compound, symmetry, system, method, remark, result
monoclinic YBaF₅, C2/c, "lanthanum-on-yttrium substitution, 1 in 4", SevenNet-0 (machine-learned potential), -, substitution energy E_sub -0.01 eV
LaRhNiSnAs, P4/nmm, "(100) surface, 6.4 Å film", DFT-LDA, doubtful: the cell's symmetry or starting geometry may have kept it from a lower structure, workfunction 4.13 eV
monoclinic CaRb₂Br₄, C2/m, "tellurium-on-bromine substitution (next to 2 Ca), 1 in 20", HSE, doubtful: two programs disagree under PBEsol, maximum site-projected spin moment 0.652 μ_B
Ca2Ag, I4/mmm, "Au substituting for Ag, 1 in 9", PET-OMat-S (machine-learned potential), -, substitution energy E_sub -1.06 eV